When Au on Si's site in zinc-blende SiGe (F-43m) (an ordered alloy, net spin 1 μB at charge 0 and 0 μB at charge -1) is calculated with DD-r²SCAN (remark: the spin is unsure; such barriers missed their lab check, and real ones can be far lower), the Marcus barrier for electron capture in charge state 0 is 0.71 eV and the Marcus barrier height for hole trapping at the defect with charge -1 is 0.37 eV. We ran LAK on r²SCAN geometries on InN:Sn (P6₃mc) with [Sn] = 4.5×10²⁰ cm⁻³ (1.39% of In sites) (periodic array of neutral dopants, at the undoped r2SCAN lattice, no spin-orbit coupling) (remark: not checked against measurements) and found that its height of the Fermi level above the conduction band bottom for rigid-band doping of the pure crystal to the same free-electron density is 1.178 eV and its N(E<sub>F</sub>) of the undoped host with rigid bands filled to the same electron concentration is 1e+21 per eV per cm³. We ran LAK on r²SCAN geometries on an O atom (bonded to 2 In and 2 Zn; 3.26 Å from the defect) at an O vacancy (charge +2; the missing O was bonded to 2 In and 2 Zn; nearest metals Zn at 2.1 Å, Zn at 2.2 Å, In at 2.3 Å, In at 2.8 Å and In at 3.3 Å) in amorphous In-Zn oxide (In:Zn = 1:1) (remark: such values missed their lab check; a learned potential made the glass) and found that its ¹⁷O quadrupole coupling constant (C_Q) is -2.58 MHz. When initially bare amorphous HfO2, after adsorbing 5.0 HBr per nm² (1.20 nm² cell) is calculated with rev-vdW-DF2//r²SCAN+rVV10 (remark: a rebuilt layer, which a real surface needn't reach; one patch of a glass that a learned potential made), the vacuum level shift relative to the unmodified surface, referenced to the electrostatic potential deep in the slab is 0.30 eV. We ran ωB97M-V/SMD//B3LYP-D4 on the aqueous wet-etch step in which water, with help from NH<sub>3</sub>, breaks the Si-C bond of the low-k OSG model Si(OH)<sub>2</sub>F-CH<sub>3</sub> (3 further explicit waters, etchant at 1 mol/L, associative path) (remark: this method missed its lab check) and found that its ΔG of the reactant complex vs. separated reactants (25 °C) is 16.7 kJ mol⁻¹, its Gibbs free energy of the first transition state (Si-O bond formation and H transfer) relative to the separated reactants at 25 °C is 50.5 kJ mol⁻¹, its ΔG of the adduct intermediate with respect to the separate reactants at 25 °C is 33.5 kJ mol⁻¹, its ΔG‡(TS2) with respect to the separated reactants for Si–C scission with H transfer at 25 °C is 153.8 kJ mol⁻¹ and its ΔG of the product complex vs. separated reactants (25 °C) is -75.6 kJ mol⁻¹. When a nearest-neighbor H<sub>i</sub>–O<sub>i</sub> pair in c-indium oxide (net spin 1 μB at charge 0 and 0 μB at charge -1) is calculated with HSE06 + one-dimensional multiphonon theory (remark: one charge is never the lowest (negative U); depends on where the coupling is taken; such values missed their lab check badly, and real capture can be far faster), the direct multiphonon electron capture cross-section at 300 K, charge state 0 is 1e-16 cm², the direct multiphonon electron capture cross-section at 150 K, charge state 0 is 1.3e-16 cm², the direct multiphonon electron capture cross-section at 450 K, charge state 0 is 8.3e-17 cm², the electron trapping coefficient at 300 K via direct multiphonon emission, trap charge state 0 prior to capture is 2.6e-09 cm³/s and the E<sub>σ</sub> for electron capture near 300 K, initial charge state q = 0 is -0.01 eV. When zinc diffusion via vacancies in orthorhombic dinickel silicide (Pnma) (on Ni's site, paired with a vacancy of Ni, axes b < a < c, rich limits set by the pure elements or spontaneous vacancies, ignoring other compounds) is calculated with RPBE on r²SCAN geometries (remark: the same calculation in r2SCAN missed its lab check; diffusion in real samples may be far faster), the activation energy for diffusion including vacancy formation in the nickel-rich limit is 1.99 eV and the activation energy for diffusion including vacancy formation in the silicon-rich limit is 1.22 eV. When a gain peak (mostly the Si-H stretch of SiH bonded to three Si) in the infrared difference spectrum (after less before, reacting groups only, field normal to the surface, 20 cm-1 line width) of the step GeH3CH3(g) → GeH2CH3* + H* (at the two atoms of one dimer (bare Si and bare Si)) on clean 2×1-reconstructed Si(001) surface (2.4 nm² cell) is calculated with r²SCAN+rVV10 (remark: the product may have lower forms), the harmonic wavenumber is 2157 cm^-1. When a Zn atom (bonded to 5 O; to 4 O without the defect; 3.77 Å from the defect) at interstitial H (charge -1; as a hydroxyl; nearest metals Ga at 2.3 Å, Zn at 2.6 Å, In at 2.7 Å, Ga at 2.7 Å and Ga at 3.0 Å) in amorphous oxide with a metal composition of In:Ga:Zn = 3:2:1 is calculated with LAK on r²SCAN geometries (remark: such values missed their lab check; a learned potential made the glass; it may ionize in a larger cell; metals trap two of the electrons, and in HSE06 such forms are almost never as stable as charge +1), the ⁶⁷Zn quadrupolar coupling constant C_Q is -17.9 MHz. We ran r²SCAN+rVV10 on a surface Ti atom (bonded to 8 Si, and to Cl and Mo of the adsorbate; level with the adsorbate-free surface's top heavy atom; one of 2 alike) beside intact adsorbed MoCl5 on clean C54-TiSi<sub>2</sub>(001) slab (coverage 0.64 per nm²) (remark: the thin slab distorts; the surface is metastable, as it has a lower form; at best metastable, as a reacted form is lower) and found that its minimum bond distance r<sub>min</sub>(Ti–Si) is 2.58 Å, its longest Ti–Si bond is 2.83 Å, its bond length between surface Ti and adsorbate Cl is 2.34 Å and its bond length between surface Ti and adsorbate Mo is 3.12 Å. When wurtzite-structure ZnO with 25% of its cation sites occupied by Cd ((0001) film at -3% biaxial strain, one quasi-random Zn36Cd12O48 cell) is calculated with DFT-r2SCAN (remark: the same calculation in r2SCAN+rVV10 missed its lab check), the ε<sub>∞</sub> perpendicular to c is 4.96 and the ε∞ (E ∥ c) is 5.18. We ran rev-vdW-DF2 on the band of the symmetric C-H stretch of CH3 bonded to N (4 modes per cell) at the reacting site after the step Hf-O-H* + SiH(NMe2)3 → Hf-O-SiH(NMe2)2* + HNMe2 (earlier: HfCl4 binds at O-H and loses Cl as HCl, then H2O replaces the grafted group's Cl with OH, releasing HCl (three times)) on α-cristobalite SiO<sub>2</sub>(101) surface with 4.9 single silanol groups per nm² (1.6 nm² cell) (remark: the product may have lower forms) and found that its average length of the stretching bonds is 1.107 Å.